Crystal & Symmetry & Case & Theory & Remark & Result \\
\hline
SnGeSi4 & Pm & - & r²SCAN & - & lattice constant a 6.928 Å; lattice constant b 4.001 Å; lattice constant c 9.857 Å \\
monoclinic Sn$_3$Zn$_2$Pb$_3$S$_8$ & No. 8 & - & PBEsol & - & volume 23.1 Å³/atom \\
InGa2P2Sb & Cm & - & MACE-MPA-0 (machine-learned potential) & - & longitudinal speed of sound in a polycrystal 4.535 km/s; transverse speed of sound in a polycrystal 2.455 km/s; elastic Debye temperature 277.3 K \\
orthorhombic NiW$_2$B$_2$ & No. 71 & sulfur incorporated on the boron sublattice, 1 out of 14 & PET-MAD-S 1.6 (machine-learned potential) & - & substitution energy 3.31 eV \\
tetragonal Ni$_5$Co(101) surface & No. 123 & slab thickness = 7.1 Å & r²SCAN & - & surface energy 2.49 J/m2 \\
kotulskite (PdTe) & - & - & PBEsol+DMFT & - & largest lasting moment of a d shell in the paramagnet 0.027 μB; largest instantaneous moment of a d shell 0.746 μB \\
delafossite CoPdO$_2$(11$\bar{2}$0) surface & - & slab thickness = 5.6 Å & LDA & - & magnetic moment 0.19 μB/atom \\
orthorhombic WVAsP & No. 31 & - & PBEsol & - & formation energy -0.51 eV/atom \\
tetragonal AlRh$_5$Sc$_2$B$_2$ & No. 127 & neutral scandium monovacancy, supercell size: 40 atoms, reference: pure elements & SG4 & doubtful: it includes the strain energy of another functional's geometry & formation energy 4.40 eV \\
MnNi2Zn & P4/mmm & neutral Ni-on-Mn antisite, 32-atom cell & r²SCAN & - & density of states within about 0.4 eV of the Fermi level 0.388 states/eV per atom; spin polarisation near the Fermi level -18.25 %; net spin moment of the cell 36.13 μB; largest spin moment on one atom 3.795 μB \\
tetragonal Ni$_5$Ru$_4$V$_4$(100) surface & No. 87 & slab thickness = 13.8 Å & HSE06 & doubtful: it includes the strain energy of another functional's geometry & surface energy 3.00 J/m2 \\
cubic RhTlFr$_2$F$_6$ & No. 225 & - & PBEsol & - & volume 19.7 Å³/atom \\
CaLaCo4P4 & P4/mmm & (101) surface, 14.2 Å film & rMS-RPBEl & - & work function 4.35 eV \\
orthorhombic ordered Hg$_{0.5}$Zn$_{0.5}$S$_{0.5}$Se$_{0.5}$(110) surface & No. 17 & slab thickness = 16.3 Å & AM05 & - & computed smallest direct gap 1.091 eV \\
monoclinic VAlO$_3$ & No. 12 & - & r²SCAN & - & magnetic moment 0.40 μB/atom \\
rhombohedral MnZnCa$_3$O$_6$ & No. 167 & indium incorporated on the zinc sublattice, 1 out of 4 & r²SCAN & not the ground state; doubtful: the run may have ended in a false, metastable or unconverged electronic or spin state & net spin moment of the cell 11 μB; largest spin moment on one atom 2.478 μB \\
NaCl-type RaO & - & cesium incorporated on the radium sublattice, 1 out of 16 & PBEsol & doubtful & substitution energy 2.90 eV \\
monoclinic Al$_4$InYN$_6$ & No. 8 & germanium incorporated on the aluminum sublattice (site 1 of 2), 1 out of 12 & HSE06 & - & substitution energy 4.21 eV \\
GeSi4C2 & Cm & neutral Si vacancy (site 7 of 8), 42-atom cell & PBEsol & - & density of states within about 0.4 eV of the Fermi level 0.211 states/eV per atom \\
monoclinic Sn$_2$CaGe$_2$O$_9$ & No. 5 & - & rigid-ion Morse (force field) & doubtful: it relaxed to a cell whose proportions differ from the given one's by over 8% & volume 14.7 Å³/atom \\
rhombohedral ordered InP$_{0.75}$Sb$_{0.25}$(11$\bar{2}$0) surface & No. 160 & slab thickness = 10.7 Å & SCAN+rVV10 & doubtful: it includes the strain energy of another functional's geometry & surface energy 0.64 J/m2 \\
tetragonal NiIr(001) surface & No. 141 & slab thickness = 11.2 Å & WC & - & density of states within about 0.2 eV of the Fermi level 1.474 states/eV per atom \\
orthorhombic SnTi$_3$ & - & - & r2SCAN+D3(BJ) & - & volume 17.4 Å³/atom \\
β-MnB$_4$O$_7$ & - & silicon incorporated on the boron sublattice (site 1 of 2), 1 out of 16 & PBEsol & - & net spin moment of the cell 19 μB; largest spin moment on one atom 4.296 μB \\
D03 WTa$_3$(110) surface & - & slab thickness = 9.2 Å & HSE12 & - & computed band gap 0.00 eV \\
tetragonal GaCuMg$_2$Se$_4$ & No. 121 & chlorine incorporated on the selenium sublattice, 1 out of 20 & vdW-DF-cx & - & net spin moment of the cell 0.926 μB; largest spin moment on one atom 0.357 μB \\
monoclinic Ga$_4$N$_3$As & No. 8 & lead incorporated on the gallium sublattice (next to 3 N), 1 out of 16 & LDA & - & density of states within about 0.4 eV of the Fermi level 0.107 states/eV per atom \\
Ti3WMo2B4 & Amm2 & neutral Mo-on-Ti antisite (12-fold site), 30-atom cell & r²SCAN & - & mean outward shift of the defect site's first shell of neighbours -0.003 Å; largest shift of a host atom 0.016 Å \\
half-Heusler BiNiZr & - & platinum incorporated on the nickel sublattice, 1 out of 8 & BEEF-vdW & - & substitution energy -0.54 eV \\
tetragonal Co$_5$Hf$_4$Y & No. 123 & - & HSE06 & - & density of states within about 0.2 eV of the Fermi level 0.314 states/eV per atom; spin polarisation near the Fermi level 54.61 %; largest spin moment on one atom 1.663 μB \\
orthorhombic GaCu$_2$La$_2$(100) surface & No. 71 & slab thickness = 6.4 Å & PBEsol & - & computed band gap 0.00 eV \\
tetragonal In$_2$Cu$_4$TiMg & No. 123 & platinum incorporated on the copper sublattice, 1 out of 16 & HSE06 & - & substitution energy -1.64 eV \\